formula	symmetry	system	functional	remark	result
initially bare (100) surface of TiN after replacing 2.8 N per nm² with 2 O each	-	reaction N(surface) + O2(g) → 2 O(surface) + 1/2 N2(g), 0.71 nm² cell	r2SCAN+rVV10	not checked against measurements; a rebuilt layer, which a real surface needn't reach	ΔE_r averaged over coverage from 0 to this value -5.57 eV
the reaction HF* → F* + H* on Ir(111)	-	-	r2SCAN+rVV10//rev-vdW-DF2	the same calculation in rev-vdW-DF2 missed its lab check	activation barrier relative to the adsorbed reactant 0.44 eV; E_a,app (from the gas-phase reactant) 0.22 eV
beta-Si3N4	P63/m	Mg on Si's site next to a vacancy of N, charge 0, spin 1/2, on the N site with 3 Si at a mean 1.73 Å, about Cs symmetry, nucleus: N with 3 Si at 1.69 to 1.75 Å, 1.69 Å from the atom with the most spin	r2SCAN on HSE06 geometries	this charge is never the stable one; in a test radical the isotropic part was over 25% off the all-electron value	isotropic part of the nitrogen-14 hyperfine tensor 19.5 MHz; b(¹⁴N) in A∥ = a + 2b 3.47 MHz
Nb	Im-3m	free-standing 0.79 nm diameter [100] nanowire, 9 atoms per repeat, 300 K, current along the wire	RPBE on rescaled r2SCAN geometries	not checked against measurements; functionals differ widely on its moments; the k-mesh may miscount a channel	conductance in the ballistic limit 11.3 G₀; area-normalized ballistic conductance 1.74 ×10¹⁵ S/m²; ratio of ballistic conductance per cross-sectional area to that of the bulk 0.921; conductivity relative to bulk at the same constant relaxation time 0.743; ratio of majority-spin to total ballistic conductance 37 %
hydroxylated α-Al2O3(0001) (15.3 bridging OH/nm²)	-	O atom (in C2H7OSi; bonded to H and Si; accepting an H bond from O, donating an H bond to O) of the adsorbed product of the step O-SiMe2(NMe2)* + H2O → O-SiMe2(OH)* + HNMe2 (earlier: SiMe2(NMe2)2 binds at O-H and loses NMe2 as HNMe2), coverage 0.73 per nm²	r2SCAN+rVV10	the product may have lower forms	r(O-H) 0.98 Å; r(O-Si) 1.66 Å; H···acceptor distance of the hydrogen bond accepted from O 1.80 Å; H···O distance of the donated hydrogen bond 1.83 Å; z coordinate relative to the highest non-hydrogen atom of the slab without adsorbate 2.2 Å
pre-reaction complex of the gas-phase ligand exchange AlF3 + SiH2I2 → AlF2I + SiH2FI	-	singlet	ωB97X-D3(BJ)	-	molar entropy at 298 K and 1 bar referenced to the isolated reactants -149.3 J/(mol K); Σq_Hirshfeld (atoms of reactant 1) -0.31 e
polar orthorhombic (Pca21) ZrO2 with Zn on 3.12% of the cation sites and compensating vacancies on 1.56% of the O sites	-	stress-free, one quasi-random Zr31ZnO63 cell, uniform polarization reversal through the tetragonal structure	DFT (r2SCAN)	the same calculation in r2SCAN+rVV10 missed its lab check; real films switch at far lower fields	intrinsic coercive field from max. dE/dP along the path, forward switching 7.9 MV/cm; intrinsic coercive field for backward switching, from the steepest slope of the energy path 6.3 MV/cm
amorphous SiO2 with 4.1 OH per nm²	-	reaction O-H* + HfCl4 → O-HfCl3* + HCl at a full inhibitor layer of methanesulfonic acid (bound by MeSO3H + OH* → CH3SO3* + H2O; 3.4 per nm²), less one molecule per cell,, 1.45 nm² cell, gas at 10 Pa	transition-state theory on ωB97M-V//r2SCAN+rVV10	not checked against measurements; one patch of a glass that a learned potential made; the slab has a lower form; with estimated vibrations	Arrhenius E_a of the reaction from the adsorbed state at 250 °C 0.95 eV; log10 of the forward rate constant from the adsorbed state (s⁻¹) at 250 °C 3.9; log10(k_−1/s⁻¹) for the reverse step at 250 °C 11.0; log10 of the reaction probability at 250 °C -0.6